Calculated properties

- rhombohedral LaAlO3 [R-3c], Mg on Al's site next to Sr on La's site: DFT-HSE06 (remark: a level of Mg_Al–Sr_La may be missing) binding energy E<sub>b</sub> for (Mg<sub>Al</sub>–Sr<sub>La</sub>)′′ from Mg<sub>Al</sub>′ + Sr<sub>La</sub>′ (positive means attraction) -0.13 eV
- theta-Al2O3 [C2/m], vacancy of O next to a vacancy of O: DFT-HSE06 binding energy E<sub>b</sub> for E<sub>F</sub> at midgap (positive means attraction) 0.27 eV, binding energy E<sub>b</sub> for E<sub>F</sub> at the CBM (positive means attraction) 0.17 eV, binding energy E<sub>b</sub> for neutral pair from neutral constituents (positive means attraction) 0.09 eV
- monoclinic ZrO<sub>2</sub> [P2<sub>1</sub>/c], nearest-neighbor Cl<sub>O</sub>–Sr<sub>Zr</sub> pair: DFT-HSE06 binding energy E<sub>b</sub> for (Cl<sub>O</sub>–Sr<sub>Zr</sub>)′ from Cl<sub>O</sub><sup>•</sup> + Sr<sub>Zr</sub>′′ (positive means attraction) 1.04 eV, binding energy E<sub>b</sub> for (Cl<sub>O</sub>–Sr<sub>Zr</sub>)′′ from Cl<sub>O</sub><sup>×</sup> + Sr<sub>Zr</sub>′′ (positive means attraction) 0.86 eV
- α-quartz GeO<sub>2</sub>, nearest-neighbor F<sub>O</sub>–P<sub>Ge</sub> pair: PBE0 (remark: F_O–P_Ge(0) has rearranged away from the named sites) binding energy E<sub>b</sub> for (F<sub>O</sub>–P<sub>Ge</sub>)<sup>×</sup> from F<sub>O</sub>′ + P<sub>Ge</sub><sup>•</sup> (positive means attraction) 0.52 eV
- monoclinic HfO<sub>2</sub>, nearest-neighbor Ba<sub>Hf</sub>–C<sub>O</sub> pair: DFT-r2SCAN (remark: Ba_Hf–C_O(-1) is lower with its parts further apart) binding energy E<sub>b</sub> for (Ba<sub>Hf</sub>–C<sub>O</sub>)′ from Ba<sub>Hf</sub>′′ + C<sub>O</sub><sup>•</sup> (positive means attraction) 1.98 eV
- ZrSiO<sub>4</sub> [I4<sub>1</sub>/amd], nearest-neighbor La<sub>Zr</sub>–La<sub>Zr</sub> pair: DFT-HSE06 binding energy E<sub>b</sub> for neutral pair from neutral constituents (positive means attraction) 0.41 eV
- molybdenite (MoS<sub>2</sub>) [P6<sub>3</sub>/mmc], nearest-neighbor Nb<sub>Mo</sub>–P<sub>S</sub> pair: DFT-HSE06 binding energy E<sub>b</sub> for (Nb<sub>Mo</sub>–P<sub>S</sub>)<sup>×</sup> from Nb<sub>Mo</sub>′ + P<sub>S</sub>′ + 2 h⁺ (positive means attraction) -0.10 eV, binding energy E<sub>b</sub> for (Nb<sub>Mo</sub>–P<sub>S</sub>)′ from Nb<sub>Mo</sub>′ + P<sub>S</sub>′ + h⁺ (positive means attraction) -0.20 eV
- cubic BAs [F-43m], Be on B's site next to C on As's site: DFT-r2SCAN binding energy E<sub>b</sub> for (Be<sub>B</sub>–C<sub>As</sub>)′′ from Be<sub>B</sub>′ + C<sub>As</sub>′ (positive means attraction) -0.10 eV
- 4H-SiC [P63mc], Al on Si's site next to B on C's site: DFT-HSE06 binding energy E<sub>b</sub> for E<sub>F</sub> at the VBM (positive means attraction) 1.29 eV, binding energy E<sub>b</sub> for E<sub>F</sub> at midgap (positive means attraction) -0.68 eV, binding energy E<sub>b</sub> for E<sub>F</sub> at the CBM (positive means attraction) -1.02 eV, binding energy E<sub>b</sub> for neutral pair from neutral constituents (positive means attraction) 1.06 eV
- C [Fd-3m], nearest-neighbor As<sub>C</sub>–P<sub>C</sub> pair: DFT-HSE06 (remark: As_C–P_C(0) is lower with its parts further apart) binding energy E<sub>b</sub> for (As<sub>C</sub>–P<sub>C</sub>)<sup>×</sup> from As<sub>C</sub><sup>×</sup> + P<sub>C</sub><sup>×</sup> (positive means attraction) 0.32 eV
- h-BN [P63/mmc], C on N's site next to a vacancy of N: PBE0 binding energy E<sub>b</sub> for (C<sub>N</sub>–V<sub>N</sub>)<sup>•</sup> from C<sub>N</sub><sup>×</sup> + V<sub>N</sub><sup>•</sup> (positive means attraction) 0.27 eV
- diamond cubic Si [Fd-3m], interstitial C next to interstitial C: DFT-r2SCAN binding energy E<sub>b</sub> for (C<sub>i</sub>–C<sub>i</sub>)<sup>×</sup> from C<sub>i</sub><sup>×</sup> + C<sub>i</sub><sup>×</sup> (positive means attraction) 3.03 eV
- quartz (SiO<sub>2</sub>) [P3<sub>2</sub>21], nearest-neighbor Al<sub>Si</sub>–C<sub>O</sub> pair: DFT-HSE06 (remark: Al_Si–C_O(-1) is lower with its parts further apart) binding energy E<sub>b</sub> for E<sub>F</sub> at midgap (positive means attraction) -0.42 eV
- zinc-blende GaAs [F-43m], Ga on As's site next to Se on As's site: DFT-r2SCAN binding energy E<sub>b</sub> for (Ga<sub>As</sub>–Se<sub>As</sub>)<sup>•</sup> from Ga<sub>As</sub><sup>×</sup> + Se<sub>As</sub><sup>•</sup> (positive means attraction) 0.13 eV, binding energy E<sub>b</sub> for (Ga<sub>As</sub>–Se<sub>As</sub>)<sup>×</sup> from Ga<sub>As</sub>′ + Se<sub>As</sub><sup>•</sup> (positive means attraction) 0.35 eV, binding energy E<sub>b</sub> for (Ga<sub>As</sub>–Se<sub>As</sub>)′ from Ga<sub>As</sub>′′ + Se<sub>As</sub><sup>•</sup> (positive means attraction) 0.57 eV
- bromellite (BeO), nearest-neighbor Li<sub>Be</sub>–Li<sub>Be</sub> pair: DFT-HSE06 binding energy E<sub>b</sub> for (Li<sub>Be</sub>–Li<sub>Be</sub>)<sup>×</sup> from Li<sub>Be</sub><sup>×</sup> + Li<sub>Be</sub><sup>×</sup> (positive means attraction) 0.49 eV
- Ge, nearest-neighbor V<sub>Ge</sub>–V<sub>Ge</sub> pair: DFT-HSE06 binding energy E<sub>b</sub> for (V<sub>Ge</sub>–V<sub>Ge</sub>)′′ from V<sub>Ge</sub>′ + V<sub>Ge</sub>′ (positive means attraction) 1.45 eV, binding energy E<sub>b</sub> for (V<sub>Ge</sub>–V<sub>Ge</sub>)′′′ from V<sub>Ge</sub>′′ + V<sub>Ge</sub>′ (positive means attraction) 1.33 eV, binding energy E<sub>b</sub> for (V<sub>Ge</sub>–V<sub>Ge</sub>)′′′′ from V<sub>Ge</sub>′′ + V<sub>Ge</sub>′′ (positive means attraction) 1.01 eV